{"compound": "metathesis reaction Rh(CH2CHCH2)3 + AlH3 → RhH(CH2CHCH2)2 + AlH2(CH2CHCH2) in the gas phase", "method": "PBE0-D3(BJ)//ωB97X-D3(BJ)", "remark": "not checked against measurements; one step's saddle wasn't found in DFT", "298 K enthalpy of the transition structure for elementary step 1 of 2 on the singlet PES relative to infinitely separated reactants [kJ/mol]": -19.9}
{"compound": "gas-phase reaction HfCp2Cl2 + HOSiH2OSiH2OH → Hf(OSiH2OSiH2OH)CpCl2 + CpH", "system": "path: direct proton transfer from the second OH; second reactant: a molecular model of a pair of neighbouring silanols; surface modeled: silica", "method": "r²SCAN-D4//ωB97X-D3(BJ)", "remark": "not checked against measurements; part of the path wasn't followed, so the barrier may be higher; a far lower saddle may exist", "298 K enthalpy of the transition structure for elementary step 1 of 2 on the singlet PES relative to infinitely separated reactants [kJ/mol]": 12.0}
{"compound": "gas-phase reaction Si(OCH3)3(CH2CH2CH3) + Si(NH2)4 → Si(NH2)(OCH3)2(CH2CH2CH3) + Si(NH2)3(OCH3)", "system": "second reactant: a molecular model of an amino group; surface modeled: silicon nitride", "method": "PBE0-D3(BJ)//ωB97X-D3(BJ)", "remark": "not checked against measurements; a lower saddle may exist", "298 K enthalpy of the transition structure for elementary step 2 of 2 on the singlet PES relative to infinitely separated reactants [kJ/mol]": 67.8}
{"compound": "the gas-phase ligand exchange HfCl4 + SiH2Cl2 → HfHCl3 + SiHCl3", "method": "r²SCAN-D4//ωB97X-D3(BJ)", "remark": "not checked against measurements; a lower saddle may exist", "298 K enthalpy of the transition structure for elementary step 1 of 2 on the singlet PES relative to infinitely separated reactants [kJ/mol]": 96.0}
{"compound": "gas-phase oxygen transfer Ru(PhEt) + N2O → RuO(PhEt) + N2", "system": "PhEt: ethylbenzene", "method": "r²SCAN-D4//ωB97X-D3(BJ) (ωB97X-V for some structures)", "remark": "the same calculation in ωB97M-V missed its lab check on activation energies; a lower saddle may exist", "H(TS) − H(separated reactants) at 298 K for triplet step 2 of 2 [kJ/mol]": -103.0}
{"compound": "gas-phase reaction Hf(CH3O)3Cp + HOSiH2OSiH2OH → Hf(OSiH2OSiH2OH)(CH3O)3 + CpH", "system": "path: direct proton transfer from the second OH; second reactant: a molecular model of a pair of neighbouring silanols; surface modeled: silica", "method": "PW6B95-D3(BJ)//ωB97X-D3(BJ)", "remark": "not checked against measurements", "298 K enthalpy of the transition structure for elementary step 1 of 2 on the singlet PES relative to infinitely separated reactants [kJ/mol]": -5.6}
{"compound": "gas-phase protolysis Pt(MeCp)(CH3)3 + HCl → Pt(MeCp)(CH3)2Cl + CH4", "method": "PBE0-D3(BJ)//ωB97X-D3(BJ)", "remark": "the same calculation in ωB97M-V missed its lab check on activation energies", "298 K enthalpy of the transition structure for elementary step 2 of 2 on the singlet PES relative to infinitely separated reactants [kJ/mol]": 104.2}
{"compound": "the gas-phase ligand exchange TiF4 + Al(CH3)3 → Ti(CH3)F3 + Al(CH3)2F", "method": "r²SCAN-D4//ωB97X-D3(BJ)", "remark": "not checked against measurements", "298 K enthalpy of the transition structure for elementary step 2 of 2 on the singlet PES relative to infinitely separated reactants [kJ/mol]": -41.4}
{"compound": "gas-phase reaction WCl5 + Si(NH2)4 → W(NHSi(NH2)3)Cl4 + HCl", "system": "second reactant: a molecular model of an amino group; surface modeled: silicon nitride", "method": "PBE0-D3(BJ)//ωB97X-D3(BJ) (ωB97X-V for some structures)", "remark": "not checked against measurements; another of the model's groups binds in the highest saddle, which may lie too low; a far lower saddle may exist; strong spin-orbit coupling is left out", "transition-state enthalpy at 298 K (relative to the separated reactants, doublet path, step 1 of 2) [kJ/mol]": -24.1}
{"compound": "metathesis reaction Rh(CH2CHCH2)3 + BH3 → RhH(CH2CHCH2)2 + BH2CH2CHCH2 in the gas phase", "method": "ωB97M-V//ωB97X-D3(BJ)", "remark": "not checked against measurements; a lower saddle may exist", "298 K enthalpy of the transition structure for elementary step 2 of 2 on the singlet PES relative to infinitely separated reactants [kJ/mol]": -30.0}
{"compound": "gas-phase exchange reaction of copper acetylacetonate, Cu(acac)2, with AlH3 yielding CuH(acac) and AlH2(acac)", "system": "acac: acetylacetonate", "method": "PBE0-D3(BJ)//ωB97X-D3(BJ)", "remark": "not checked against measurements; a far lower saddle may exist", "transition-state enthalpy at 298 K (relative to the separated reactants, doublet path, step 2 of 2) [kJ/mol]": -117.9}
{"compound": "metathesis reaction TiBr4 + Al(CH3)3 → Ti(CH3)Br3 + Al(CH3)2Br in the gas phase", "method": "ωB97M-V//ωB97X-D3(BJ)", "remark": "not checked against measurements", "298 K enthalpy of the transition structure for elementary step 1 of 2 on the singlet PES relative to infinitely separated reactants [kJ/mol]": -8.5}
{"compound": "gas-phase silylation Ru(EtCp)2 + SiH4 → Ru(EtCp)(SiH3) + EtCpH", "system": "EtCpH: 1-ethylcyclopentadiene", "method": "ωB97M-V//ωB97X-D3(BJ)", "remark": "not checked against measurements", "298 K enthalpy of the transition structure for elementary step 2 of 2 on the singlet PES relative to infinitely separated reactants [kJ/mol]": 151.2}
{"compound": "metathesis reaction RhCl(CO)2 + SiH(CH3)3 → RhH(CO)2 + SiCl(CH3)3 in the gas phase", "method": "PBE0-D3(BJ)//ωB97X-D3(BJ)", "remark": "not checked against measurements", "298 K enthalpy of the transition structure for elementary step 1 of 2 on the singlet PES relative to infinitely separated reactants [kJ/mol]": -95.3}
{"compound": "gas-phase oxidative-addition pathway from RhCl(CO)2 + SiH4 to RhH(SiH3)Cl(CO)2", "method": "ωB97M-V//ωB97X-D3(BJ)", "remark": "this method missed its lab check on activation energies; a lower saddle may exist", "298 K enthalpy of the transition structure for elementary step 2 of 2 on the singlet PES relative to infinitely separated reactants [kJ/mol]": -69.6}
{"compound": "gas-phase conversion of TaCl5 to Ta(NH2NH)Cl4 via protonolysis by N2H4 with release of HCl", "method": "PBE0-D3(BJ)//ωB97X-D3(BJ)", "remark": "the same calculation in ωB97M-V missed its lab check on activation energies", "298 K enthalpy of the transition structure for elementary step 1 of 2 on the singlet PES relative to infinitely separated reactants [kJ/mol]": -15.3}
{"compound": "gas-phase silylation Rh(C2H4)2(acac) + Si2H6 → Rh(C2H4)2(SiH3) + SiH3OC(CH3)(CHC(CH3)(O))", "system": "acac: acetylacetonate", "method": "r²SCAN-D4//ωB97X-D3(BJ)", "remark": "not checked against measurements; a far lower saddle may exist", "298 K enthalpy of the transition structure for elementary step 2 of 2 on the singlet PES relative to infinitely separated reactants [kJ/mol]": 39.4}
{"compound": "gas-phase reaction Ru(C2H5)Cp(CO)2 + B(OH)(OSiH3)2 → Ru(OB(OSiH3)2)Cp(CO)2 + C2H6", "system": "second reactant: a molecular model of boron's hydroxyl; surface modeled: silica", "method": "PBE0-D3(BJ)//ωB97X-D3(BJ)", "remark": "not checked against measurements", "298 K enthalpy of the transition structure for elementary step 2 of 2 on the singlet PES relative to infinitely separated reactants [kJ/mol]": 152.8}
{"compound": "formation of Mo(HCOO)(OH)I2 from MoO2I2 and HCHO via gas-phase addition", "method": "r²SCAN-D4//ωB97X-D3(BJ)", "remark": "not checked against measurements", "298 K enthalpy of the transition structure for elementary step 2 of 2 on the singlet PES relative to infinitely separated reactants [kJ/mol]": 174.2}
{"compound": "gas-phase ligand exchange Pt(acac)2 + Al(CH3)3 → Pt(acac)(CH3) + Al(acac)(CH3)2", "system": "acac: acetylacetonate", "method": "PW6B95-D3(BJ)//ωB97X-D3(BJ)", "remark": "not checked against measurements; DFT didn't confirm the whole path; part of the path wasn't followed, so the barrier may be higher", "relative enthalpy ΔH of the singlet TS at 298 K (separated reactants as zero) [kJ/mol]": -19.9}
{"compound": "metathesis reaction MoOCl4 + Al(CH3)3 → MoO(CH3)Cl3 + Al(CH3)2Cl in the gas phase", "method": "ωB97M-V//ωB97X-D3(BJ)", "remark": "not checked against measurements", "298 K enthalpy of the transition structure for elementary step 2 of 2 on the singlet PES relative to infinitely separated reactants [kJ/mol]": -42.9}
{"compound": "the gas-phase ligand exchange Co(acac)2 + AlH3 → CoH(acac) + AlH2(acac)", "system": "acac: acetylacetonate", "method": "PBE0-D3(BJ)//ωB97X-D3(BJ)", "remark": "not checked against measurements; one step's saddle wasn't found in DFT", "transition-state enthalpy at 298 K (relative to the separated reactants, quartet path, step 2 of 2) [kJ/mol]": -119.0}
{"compound": "metathesis reaction InF3 + BH3 → InHF2 + BH2F in the gas phase", "method": "r²SCAN-D4//ωB97X-D3(BJ)", "remark": "not checked against measurements", "298 K enthalpy of the transition structure for elementary step 2 of 2 on the singlet PES relative to infinitely separated reactants [kJ/mol]": -137.0}
{"compound": "gas-phase reaction Ru(cyclo[CHCHCHCHN])(EtCp) + Si(NH2)4 → Ru(EtCp)(NH2) + Si(NH2)3(cyclo[NCHCHCHCH])", "system": "second reactant: a molecular model of an amino group; surface modeled: silicon nitride", "method": "ωB97M-V//ωB97X-D3(BJ)", "remark": "not checked against measurements", "298 K enthalpy of the transition structure for elementary step 2 of 2 on the singlet PES relative to infinitely separated reactants [kJ/mol]": 89.8}
{"compound": "formation of MoH(O)(BH2O)Br2 from MoO2Br2 and BH3 via gas-phase addition", "method": "PBE0-D3(BJ)//ωB97X-D3(BJ)", "remark": "not checked against measurements", "298 K enthalpy of the transition structure for elementary step 2 of 2 on the singlet PES relative to infinitely separated reactants [kJ/mol]": -65.9}
{"compound": "gas-phase conversion of RhCl(CO)2 to Rh(NH2NH)(CO)2 via protonolysis by N2H4 with release of HCl", "method": "CCSD(T)//ωB97X-D3(BJ)", "remark": "the same calculation in ωB97M-V missed its lab check on activation energies; its basis overbinds saddles with such heavy atoms, so the barrier is probably too low", "298 K enthalpy of the transition structure for elementary step 1 of 2 on the singlet PES relative to infinitely separated reactants [kJ/mol]": -58.8}
{"compound": "metathesis reaction WOCl4 + Al(CH3)3 → WO(CH3)Cl3 + Al(CH3)2Cl in the gas phase", "method": "ωB97M-V//ωB97X-D3(BJ)", "remark": "not checked against measurements", "298 K enthalpy of the transition structure for elementary step 2 of 2 on the singlet PES relative to infinitely separated reactants [kJ/mol]": -35.0}
{"compound": "the gas-phase reaction HfI4 + HOSiH2OSiH2OH → Hf(OSiH2OSiH2OH)I3 + HI", "system": "path: proton relay through the neighboring OH; second reactant: a molecular model of a pair of neighbouring silanols; surface modeled: silica", "method": "r²SCAN-D4//ωB97X-D3(BJ)", "remark": "not checked against measurements; the direct proton transfer may be lower", "298 K enthalpy of the transition structure for elementary step 1 of 2 on the singlet PES relative to infinitely separated reactants [kJ/mol]": -23.7}
{"compound": "the gas-phase ligand exchange CuCl + AlH(CH3)2 → CuH + Al(CH3)2Cl", "method": "PW6B95-D3(BJ)//ωB97X-D3(BJ)", "remark": "not checked against measurements", "298 K enthalpy of the transition structure for elementary step 1 of 2 on the singlet PES relative to infinitely separated reactants [kJ/mol]": -135.9}
{"compound": "metathesis reaction WF6 + Al(CH3)2Cl → WClF5 + Al(CH3)2F in the gas phase", "method": "PBE0-D3(BJ)//ωB97X-D3(BJ) (ωB97X-V for some structures)", "remark": "not checked against measurements", "298 K enthalpy of the transition structure for elementary step 2 of 2 on the singlet PES relative to infinitely separated reactants [kJ/mol]": 29.5}
{"compound": "gas-phase oxidative-addition pathway from RhCl(CO) + HI to RhHClI(CO)", "method": "r²SCAN-D4//ωB97X-D3(BJ)", "remark": "the same calculation in ωB97M-V missed its lab check on activation energies; part of the path wasn't followed, so the barrier may be higher", "transition-state enthalpy at 298 K (relative to the separated reactants, triplet path) [kJ/mol]": -40.9}
{"compound": "the gas-phase ligand exchange Ir(acac)(CO)2 + SiH(CH3)3 → IrH(CO)2 + Si(CH3)3(OC(CH3)(CHC(CH3)(O)))", "system": "acac: acetylacetonate", "method": "r²SCAN-D4//ωB97X-D3(BJ)", "remark": "not checked against measurements", "298 K enthalpy of the transition structure for elementary step 2 of 2 on the singlet PES relative to infinitely separated reactants [kJ/mol]": 97.9}